Calculated properties

Calculations on a pair made of magnesium incorporated on the zinc sublattice and tungsten incorporated on the indium sublattice in ZnGaInO4 in P2/m, monoclinic (Ga and Zn ordered in rows, charge +1, spin 1, on the In site with 6 O at a mean 2.19 Å, about C1 symmetry) with r²SCAN on HSE06 geometries (remark: sensitive to the k-mesh) yield a total spin-up minus spin-down population of the Ga atoms of 0.01 electrons, a total spin-up minus spin-down population of the In atoms of 0.09 electrons, a total spin-up minus spin-down population of the Mg atoms of 0.00 electrons, a total spin-up minus spin-down population of the O atoms of 0.41 electrons, a total spin-up minus spin-down population of the W atoms of 1.49 electrons and a total spin-up minus spin-down population of the Zn atoms of 0.01 electrons.
Calculations on the ligand transfer F* + SiCl(CH3)3 → Cl* + SiF(CH3)3, which hands Cl to a top Hf atom (originally bonded to 5 F and 3 O) on fluorinated monoclinic HfO2(-111), with 18.3 F per nm² (1.31 nm² cell) with ωB97M-V//r²SCAN+rVV10 (remark: not checked against measurements; the starting site has a lower form; the surface is metastable, as it has a lower form) yield a ΔE_ads before reaction (negative if bound) of -0.65 eV and a reaction energy from the separated reactants to the separated products, in the surface's lowest form found of 0.00 eV.
With HSE06 on r²SCAN geometries, we obtain for an O atom (bonded to 1 Ga and 2 Zn; 2.88 Å from the defect) at an O vacancy holding two H (charge +2; as one H on metal and a hydroxyl; the missing O was bonded to 2 In and 2 Zn; nearest metals Zn at 1.9 Å, In at 2.2 Å, In at 2.5 Å, Zn at 2.6 Å and Ga at 3.3 Å) in amorphous 1:1:2 indium-gallium-zinc oxide (remark: such values missed their lab check; a learned potential made the glass) a ¹⁷O quadrupolar coupling constant C_Q of 4.53 MHz.
With DFT-LDA, we obtain for the layered Ruddlesden-Popper perovskite Ba4Hf3O10 ((001) film at +2% biaxial strain, space group Cmce, the ideal Ruddlesden-Popper cell's axes a ≤ b, single domain at 0 K and fixed strain) (remark: not checked against measurements; functionals give different space groups) a lowest principal static dielectric constant of 22.2, an intermediate principal static dielectric constant of 59.0 and a largest principal static dielectric constant of 79.9.
With rev-vdW-DF2, we obtain for decomposition of adsorbed cyclic CH2CH2CH2CH2CH2CH2CHCH into adsorbed cyclic CH2CH2CH2CHCH2CH2CHCH plus adsorbed H on θ-CuAl2(101) with Al/Cu termination (remark: this method missed its lab check) an intrinsic activation energy of the surface step, from the adsorbed reactant of 1.60 eV and a transition-state energy relative to the gas-phase reactant of 0.90 eV.
With r²SCAN+rVV10, we obtain for Al_3 on F-terminated TiN(111), F filling every site of the next N layer (remark: an idealized termination; this method missed its lab check; reactions weren't searched for, so a lower one may exist) a ΔE (surface-bond-breaking vs lowest-energy intact configuration) of -3.44 eV.
With r²SCAN + T-matrix, we obtain for antimony incorporated on the zinc sublattice in zincite (ZnO) (net charge +3 e) (remark: not checked against measurements; the defect's scattering is probably a little low; a charged defect's resonance can depend on the cell's size; the change in the bonds probably reaches beyond the atoms calculated) a first (lowest) phonon-scattering resonance frequency, from phase shifts, whether sharp or broad of 1.6 THz.
Calculations on an O atom (bonded to 3 In and 1 Zn; to 3 In without the defect; 3.10 Å from the defect) at an O vacancy holding one H (charge -1; as H on metal; the missing O was bonded to 4 In; nearest metals In at 2.0 Å, In at 2.2 Å, In at 2.3 Å, In at 2.4 Å and Zn at 3.3 Å) in amorphous In-Zn oxide (In:Zn = 5:1) with LAK on r²SCAN geometries (remark: such values missed their lab check; a learned potential made the glass; it may ionize in a larger cell; metals trap two of the electrons, and in HSE06 such forms are almost never as stable as charge +1) yield a ¹⁷O quadrupolar coupling constant C_Q of -0.70 MHz.
Calculations on a free-standing 0.78 nm thick (101) film of Ta2Si in I4/mcm (12 atomic layers, both faces Ta-terminated and cut 0.34 Å above the next Si layer, 300 K, current along [010]) with PBEsol + non-self-consistent spin-orbit coupling on rescaled r²SCAN geometries (remark: not checked against measurements) yield a width-normalised ballistic conductance for a chemical potential shift of -0.2 eV of 3.45 G₀/nm, a width-normalised ballistic conductance for a chemical potential shift of -0.1 eV of 3.12 G₀/nm, a width-normalised ballistic conductance for a chemical potential shift of +0.1 eV of 3.29 G₀/nm and a width-normalised ballistic conductance for a chemical potential shift of +0.2 eV of 3.37 G₀/nm.
Calculations on interstitial H (1.8 Å into the monoclinic HfO2(001) from the electrode's outer plane; nearest its centre are H at 0.0 Å, Ta at 1.9 Å and Hf at 2.0 Å) in a stack of TaN(001)/monoclinic HfO2(001)/TaN(001) with PBEsol on r²SCAN geometries (remark: atoms' shifts narrowly missed their lab check; one small model of the interface; the stack has a lower, rebuilt form) yield a Ta 4f ΔBE due to the defect (initial state, single atom, r = 3.5 Å from the defect centre) of 0.08 eV, a defect-induced Ta 4f core-level binding energy shift (initial-state approximation, single atom at 3.6 Å from the defect centre, lower-valued of 2 groups there) of 0.04 eV, an initial-state contribution to the defect-induced Ta 4f binding-energy shift ΔEB of an individual atom 3.6 Å from the defect center (algebraically higher of 2 distinct shifts at that distance) of 0.11 eV and an O 1s ΔBE due to the defect (initial state, single atom, r = 3.6 Å from the defect centre) of 0.22 eV.
Calculations on Be on Zn's site in Zn4SeS3 in P-43m (an ordered alloy) with HSE06 hybrid DFT yield an only thermodynamically stable charge state of 0.00 e.
Calculations on F at the Σ11 (113)[1-10] symmetric tilt grain boundary in fcc Au (one solute atom per 0.71 nm²) with RPBE (remark: the same calculation in r2SCAN missed its lab check) yield an energy change on moving the solute from a substitutional site in bulk Au to the most stable segregation site of -0.16 eV.
Calculations on the reaction [RuO(OH)4] + H3PO4 ⇌ [RuO2(H2PO4)(OH)(H2O)] + H2O in aqueous solution (ligand, in any protonation state: phosphate) with ωB97M-V/SMD//B3LYP-D4 with no outer waters (remark: not checked against measurements, and ωB97M-V/SMD's mean absolute error on binding constants is 9.3 log units; a closed shell was kept, though an open one is lower) yield a log K at 25 °C of -2.1 and a standard reaction Gibbs energy at 25 °C of 12.1 kJ mol⁻¹.
Calculations on manganese incorporated on the silicon sublattice in zincblende SiGe (an ordered alloy, charge +1, spin 1, about Td symmetry, nucleus: Ge with 4 Si at 2.40 to 2.41 Å, 6.07 Å from the atom with the most spin, mean of 12 alike) with r²SCAN on HSE06 geometries (remark: may be spin-contaminated; the isotropic part lacks core polarization) yield an isotropic hyperfine coupling A_iso of the ⁷³Ge nucleus of 0.61 MHz and a ⁷³Ge axial hyperfine parameter b (defined by A∥ = a + 2b) of 0.66 MHz.
With HSE06-D3(BJ)//r²SCAN+rVV10 with a ωB97M-V cluster correction, we obtain for the reaction O-MoCl4* + MeOH → O-MoCl3(OMe)* + HCl (co-reactant's ligand exchange; following O-H* + MoCl5 → O-MoCl4* + HCl; the grafted Mo is bonded to one O of the surface) on OH-terminated α-cristobalite SiO2(101), 4.9 single SiOH/nm² (1.63 nm² surface cell) (remark: r2SCAN+rVV10 missed its lab check on barriers; the path ends above the lowest product, and the step's own rise may be far lower; the saddle may be that of another motion) an Ea,overall incl. desorption (largest energy increase from any state to a later one) of 1.25 eV.
Calculations on IrCl on Al/Ir-terminated IrAl(110) with 6.8 preadsorbed Al(CH3) per nm² (surface cell area 1.02 nm²) with rev-vdW-DF2 yield a minimum adsorbate–surface Ir–Al distance of 2.44 angstrom, a minimum Ir-Ir bond length between adsorbate and surface of 2.92 angstrom and an Ir–Cl bond length in the adsorbate of 2.37 angstrom.